Calculated properties

- amorphous-phase InGaZnO4, In atom (neighbours O at 2.16, 2.18, 2.23 and 2.24 Å; H at 1.85 Å; nearest metal Ga at 3.16 Å; 1.85 Å from the defect) at interstitial H (charge -1; as H on metal; nearest metals In at 1.8 Å, In at 1.9 Å, Ga at 3.1 Å, Ga at 3.2 Å and Zn at 3.4 Å): HSE06 on r²SCAN geometries (remark: such values missed their lab check, which had only other elements; a learned potential made the glass; usually not the lowest form at this charge; includes a lasting rearrangement of the glass) indium-115 quadrupolar coupling C_Q -163 MHz, EFG tensor asymmetry 0.26
- amorphous indium gallium zinc oxide with an atomic ratio of In:Ga:Zn = 5:1:3, In atom (bonded to 6 O; 2.68 Å from the defect) at interstitial H (charge +1; as a hydroxyl; nearest metals In at 2.5 Å, In at 2.6 Å, In at 2.7 Å, In at 2.7 Å and In at 3.0 Å): DFT (r2SCAN) (remark: such values missed their lab check, which had only other elements; a learned potential made the glass) indium-115 quadrupolar coupling C_Q -87 MHz, EFG tensor asymmetry 0.65
- amorphous In-Zn oxide (In:Zn = 1:1), In atom (bonded to 5 O; 2.13 Å from the defect) at an O vacancy (charge +2; the missing O was bonded to 3 In and 1 Zn; nearest metals In at 2.1 Å, Zn at 2.5 Å, In at 2.6 Å, In at 2.6 Å and In at 3.5 Å): HSE06 on r²SCAN geometries (remark: such values missed their lab check, which had only other elements; a learned potential made the glass; includes a lasting rearrangement of the glass) indium-115 quadrupolar coupling C_Q 161 MHz
- amorphous indium gallium zinc oxide with an atomic ratio of In:Ga:Zn = 3:1:1, In atom (bonded to 6 O; to 5 O without the defect; 2.70 Å from the defect) at interstitial H (charge -1; as a hydroxyl; nearest metals In at 2.7 Å, In at 2.8 Å, In at 2.9 Å, In at 3.0 Å and Zn at 3.1 Å): HSE06 on r²SCAN geometries (remark: such values missed their lab check, which had only other elements; a learned potential made the glass; metals trap two of the electrons, and in HSE06 such forms are almost never as stable as charge +1; includes a lasting rearrangement of the glass) indium-115 quadrupolar coupling C_Q 207 MHz
- amorphous indium gallium zinc oxide with an atomic ratio of In:Ga:Zn = 2:1:1, In atom (bonded to 5 O; 3.34 Å from the defect) at interstitial H (charge -1; as H on metal; nearest metals Ga at 1.6 Å, Zn at 2.4 Å, In at 2.7 Å, In at 3.3 Å and In at 3.3 Å): HSE06 on r²SCAN geometries (remark: such values missed their lab check, which had only other elements; a learned potential made the glass; usually not the lowest form at this charge) indium-115 quadrupolar coupling C_Q 173 MHz
- amorphous In-Ga-Zn oxide (In:Ga:Zn = 10:1:1), In atom (bonded to 6 O at 2.05 to 2.28 Å), defect-free, quenched sample 3: DFT (r2SCAN) (remark: such values missed their lab check, which had only other elements; a learned potential made the glass) indium-115 quadrupolar coupling C_Q -245 MHz, EFG tensor asymmetry 0.16
- amorphous indium gallium zinc oxide with an atomic ratio of In:Ga:Zn = 3:1:2, In atom (bonded to 5 O and 1 H; to 5 O without the defect; 1.92 Å from the defect) at interstitial H (charge -1; as H on metal; nearest metals Zn at 1.7 Å, In at 1.9 Å, Ga at 2.4 Å, Zn at 3.2 Å and In at 3.3 Å): HSE06 on r²SCAN geometries (remark: such values missed their lab check, which had only other elements; a learned potential made the glass; usually not the lowest form at this charge) indium-115 quadrupolar coupling C_Q 129 MHz
- a-In-Ga-O (cation ratio In:Ga = 3:1), In atom (bonded to 6 O at 2.04 to 2.29 Å), defect-free quenched configuration #1: r²SCAN with semicore states (remark: such values missed their lab check, which had only other elements; a learned potential made the glass) indium-115 quadrupolar coupling C_Q -212 MHz
- a-In-Zn-O (cation ratio In:Zn = 2:1), In atom (bonded to 5 O and 1 H; to 5 O without the defect; 2.08 Å from the defect) at an O vacancy holding one H (charge +1; as H on metal; the missing O was bonded to 3 In and 1 Zn; nearest metals Zn at 1.8 Å, In at 2.1 Å, In at 2.3 Å, In at 2.6 Å and In at 3.4 Å): DFT (r2SCAN) (remark: such values missed their lab check, which had only other elements; a learned potential made the glass) indium-115 quadrupolar coupling C_Q 198 MHz, EFG tensor asymmetry 0.49
- amorphous-phase In2O3, In atom (bonded to 6 O at 2.19 to 2.26 Å), defect-free quenched configuration #3: DFT (r2SCAN) (remark: such values missed their lab check, which had only other elements; a learned potential made the glass) indium-115 quadrupolar coupling C_Q -86 MHz, EFG tensor asymmetry 0.63
- amorphous indium gallium zinc oxide with an atomic ratio of In:Ga:Zn = 2:1:2, In atom (neighbours O at 2.00, 2.06, 2.08 and 2.12 Å; nearest metal Ga at 3.15 Å; 2.1 Å from the defect) at an O vacancy (charge +2; the missing O was bonded to 3 In and 1 Zn; nearest metals In at 2.1 Å, Zn at 2.1 Å, In at 2.3 Å, In at 2.7 Å and In at 3.3 Å): HSE06 on r²SCAN geometries (remark: such values missed their lab check, which had only other elements; a learned potential made the glass) indium-115 quadrupolar coupling C_Q -321 MHz, EFG tensor asymmetry 0.73
- amorphous indium gallium zinc oxide with an atomic ratio of In:Ga:Zn = 1:3:2, In atom (bonded to 4 O and 1 H; to 5 O without the defect; 1.76 Å from the defect) at an O vacancy holding one H (charge -1; as H on metal; the missing O was bonded to 2 In and 1 Ga; nearest metals Ga at 1.8 Å, In at 1.8 Å, In at 2.0 Å, Ga at 3.2 Å and Ga at 3.2 Å): LAK on r²SCAN geometries (remark: such values missed their lab check, which had only other elements; a learned potential made the glass; it may ionize in a larger cell; metals trap two of the electrons, and in HSE06 such forms are almost never as stable as charge +1) indium-115 quadrupolar coupling C_Q 238 MHz
- a-In-Ga-O (cation ratio In:Ga = 2:1), In atom (bonded to 6 O; 2.58 Å from the defect) at interstitial H (charge -1; as a hydroxyl; nearest metals In at 2.4 Å, In at 2.6 Å, In at 2.7 Å, In at 2.8 Å and Ga at 3.1 Å): LAK on r²SCAN geometries (remark: such values missed their lab check, which had only other elements; a learned potential made the glass; metals trap two of the electrons, and in HSE06 such forms are almost never as stable as charge +1) indium-115 quadrupolar coupling C_Q 232 MHz
- amorphous In-Ga-Zn oxide (In:Ga:Zn = 5:1:6), In atom (bonded to 5 O; 3.66 Å from the defect) at an O vacancy (charge +2; the missing O was bonded to 2 In and 2 Zn; nearest metals In at 2.5 Å, Zn at 2.6 Å, Zn at 2.6 Å, Zn at 2.6 Å and In at 2.7 Å): HSE06 on r²SCAN geometries (remark: such values missed their lab check, which had only other elements; a learned potential made the glass) indium-115 quadrupolar coupling C_Q 159 MHz
- amorphous indium gallium zinc oxide with an atomic ratio of In:Ga:Zn = 2:2:1, In atom (bonded to 5 O; 2.67 Å from the defect) at interstitial H (charge -1; as a hydroxyl; nearest metals Zn at 2.4 Å, In at 2.7 Å, In at 2.8 Å, Ga at 2.9 Å and In at 3.1 Å): HSE06 on r²SCAN geometries (remark: such values missed their lab check, which had only other elements; a learned potential made the glass; metals trap two of the electrons, and in HSE06 such forms are almost never as stable as charge +1) indium-115 quadrupolar coupling C_Q -279 MHz
- a-In-Zn-O (cation ratio In:Zn = 1:3), In atom (bonded to 5 O; 3.86 Å from the defect) at an O vacancy holding one H (charge -1; as H on metal; the missing O was bonded to 1 In and 3 Zn; nearest metals Zn at 1.5 Å, Zn at 1.8 Å, In at 2.0 Å, Zn at 2.5 Å and Zn at 3.1 Å): DFT (r2SCAN) (remark: such values missed their lab check, which had only other elements; a learned potential made the glass; it may ionize in a larger cell; metals trap two of the electrons, and in HSE06 such forms are almost never as stable as charge +1) indium-115 quadrupolar coupling C_Q 239 MHz, EFG tensor asymmetry 0.39
- a-In-Ga-O (cation ratio In:Ga = 1:1), In atom (bonded to 6 O; 3.05 Å from the defect) at interstitial H (charge -1; as a hydroxyl; nearest metals In at 2.4 Å, In at 2.5 Å, Ga at 2.8 Å, In at 2.9 Å and In at 3.0 Å): HSE06 on r²SCAN geometries (remark: such values missed their lab check, which had only other elements; a learned potential made the glass; it may ionize in a larger cell; metals trap two of the electrons, and in HSE06 such forms are almost never as stable as charge +1; includes a lasting rearrangement of the glass) indium-115 quadrupolar coupling C_Q -181 MHz
- amorphous indium gallium zinc oxide with an atomic ratio of In:Ga:Zn = 3:2:1, In atom (bonded to 6 O; 3.74 Å from the defect) at an O vacancy (charge +2; the missing O was bonded to 2 In and 2 Ga; nearest metals In at 2.2 Å, Ga at 2.2 Å, Ga at 2.3 Å, In at 2.4 Å and In at 3.0 Å): LAK on r²SCAN geometries (remark: such values missed their lab check, which had only other elements; a learned potential made the glass; includes a lasting rearrangement of the glass) indium-115 quadrupolar coupling C_Q 298 MHz
- amorphous indium gallium zinc oxide with an atomic ratio of In:Ga:Zn = 1:2:1, In atom (bonded to 5 O at 2.05 to 2.18 Å), defect-free quenched configuration #4: HSE06 on r²SCAN geometries (remark: such values missed their lab check, which had only other elements; a learned potential made the glass; the sign means little, as η is near 1) indium-115 quadrupolar coupling C_Q -109 MHz
- amorphous indium gallium zinc oxide with an atomic ratio of In:Ga:Zn = 4:2:3, In atom (bonded to 6 O; 3.85 Å from the defect) at interstitial H (charge -1; as a hydroxyl; nearest metals Zn at 2.4 Å, In at 2.6 Å, In at 2.6 Å, In at 3.0 Å and In at 3.0 Å): LAK on r²SCAN geometries (remark: such values missed their lab check, which had only other elements; a learned potential made the glass; it may ionize in a larger cell; metals trap two of the electrons, and in HSE06 such forms are almost never as stable as charge +1; includes a lasting rearrangement of the glass) indium-115 quadrupolar coupling C_Q -225 MHz
- a-In-Zn-O (cation ratio In:Zn = 1:2), In atom (bonded to 6 O; 2.82 Å from the defect) at interstitial H (charge +1; as a hydroxyl; nearest metals Zn at 2.3 Å, In at 2.6 Å, In at 2.8 Å, In at 2.9 Å and Zn at 3.2 Å): LAK on r²SCAN geometries (remark: such values missed their lab check, which had only other elements; a learned potential made the glass) indium-115 quadrupolar coupling C_Q 195 MHz
- amorphous indium gallium zinc oxide with an atomic ratio of In:Ga:Zn = 2:1:3, In atom (bonded to 5 O at 2.05 to 2.21 Å), defect-free quenched configuration #1: DFT (r2SCAN) (remark: such values missed their lab check, which had only other elements; a learned potential made the glass; the sign means little, as η is near 1) indium-115 quadrupolar coupling C_Q 278 MHz, EFG tensor asymmetry 0.99